First-principles data

formula; space group; system; theory; Λ_median of heat-carrying phonons [nm]; median heat-carrier speed [km/s]; thermal-conductivity-weighted median phonon lifetime [ps]
Ag₂Ta₄O₁₁; R3̄c; at 300 K; r2SCAN; 1.6; 2.1; 0.83
RbLaF₄; Pnma; at 300 K; r2SCAN; 15; 2.1; 6.4
CaTeO4; Pbcn; at 300 K; r2SCAN; 56; 2.6; 18
Sm₄Si₂O₇S₃; I4₁/amd; at 300 K; r2SCAN; 7.2; 2.5; 3.3
Sb₂S₃; P2₁/c; at 600 K; r2SCAN+rVV10; 9.5; 1.5; 6.1
ScGaO₃; R3̄; at 300 K; r2SCAN; 54; 4.3; 10
BaGe₇P₁₂; R3̄; at 300 K; r2SCAN; 36; 2.1; 16
MnCu3; Pm-3m; at 600 K; r2SCAN; 3.1; 2.5; 1.3
Na₄Ga₃Si₃O₁₂Br sodalite; -; at 600 K; r2SCAN; 33; 2.5; 9.2
La2CuSnO6; P21/m; at 300 K; r2SCAN; 43; 2.7; 12
Ba₃ZnRu₂O₉; P3̄m1; at 600 K; r2SCAN; 9.3; 2.9; 2.8
FePtSbO₆; P3̄1c; at 600 K; r2SCAN+U; 20; 3.0; 6.0
MnInCr₄S₈; F4̄3m; at 300 K; r2SCAN; 130; 2.9; 37
BaP4Te2; Pnma; at 300 K; r2SCAN+rVV10; 18; 1.9; 9.0
sulvanite-type Cu₃NbS₄; -; at 600 K; r2SCAN; 24; 2.2; 8.1
TaMnFeGe; F4̄3m; at 600 K; r2SCAN; 22; 2.9; 7.0